Calculations on a tetragonal BaMnP(100) slab [P4/nmm] (9.4 Å slab) with PBEsol yield a specific surface energy of 1.0 J/m². Calculations on an orthorhombic AsS₂Y₃(100) slab [Immm] (5.9 Å slab) with HSE06 (remark: doubtful: it includes the strain energy of another functional's geometry) yield a specific surface energy of 1.2 J/m². With r2SCAN, we obtain for tetragonal Cr₄CuS₈Zn [I4̄m2] a DOS within ~0.4 eV of EF of 0.311 states/eV per atom, a spin polarization near the Fermi level of 75.56 % and a maximum local spin moment of 2.851 μB. With PBEsol, we obtain for a monoclinic GaLa₄Sb(100) slab [C2/c] (4.1 Å slab) a specific surface energy of 1.1 J/m². With r2SCAN, we obtain for trigonal Be₆BrCd₂Te₁₁Zn₄ [P3m1] (large pair separation) a pair binding energy (negative = bound) of -1.680 eV. With revTPSS, we obtain for cubic Mo₄Os₄Ta₃V₅ [P4̄3m] (remark: doubtful: it includes the strain energy of another functional's geometry) a formation energy of -0.3 eV per atom. With MACE-MPA-0 (machine-learned potential), we obtain for a tetragonal Ge₂Sn(100) slab [I4̄m2] (H-capped slab of thickness 8.4 Å) a surface energy referenced to the bulk and molecular H₂ of 0.347 J/m². Calculations on C-site B in hexagonal CTiZr₂ [P6̄m2] (1/8 substitution) with HSE06 (remark: doubtful: it includes the strain energy of another functional's geometry) yield an energy of substitution of 1.2 eV. Calculations on O-site N (2-fold site) in hexagonal KLiO₄S (1/24 substitution) with r2SCAN yield an energy of substitution of 5.3 eV. With PBEsol, we obtain for the (100) surface of FeCo2Pt [I-4m2] (7.2 Å film) a net magnetization of 1.7 Bohr magnetons per atom. With r²SCAN+D3(BJ), we obtain for a neutral Sn vacancy in BaSn2O3 [Pnna] (24-atom cell) (remark: doubtful) a total spin moment ms of the cell of 0.333 μB and a maximum local spin moment of 0.078 μB. With TASK, we obtain for rhombohedral O₃SnZr [R3̄] (remark: doubtful) an electron effective mass m* of 1.52 m0. Calculations on a film with its surfaces parallel to the (110) planes of MnRu₂Ta₃ (~9 Å thick) with TASK yield a calculated Eg of 0.0 eV. Calculations on a neutral P vacancy (site 3 of 5) in In7GaP5As3 [P3m1] (48-atom cell, from the pure elements) with HSE06 (remark: doubtful: it includes the strain energy of another functional's geometry) yield an E_f of 3.0 eV. With SevenNet-0 (machine-learned potential), we obtain for tetragonal RuTi₅ [P4/mmm] (remark: doubtful: it relaxed to a cell whose proportions differ from the given one's by over 8%; without LO-TO splitting) an ω_max(Γ) of 215 cm-1. Calculations on rhombohedral BiSb [R3m] with r2SCAN yield a volume per atom of 34 Å3/atom.